Calculated properties

1. tetragonal CaZn₃O₄ (space group I4̄2m): HSE06 hybrid DFT formation energy -1.8 eV per atom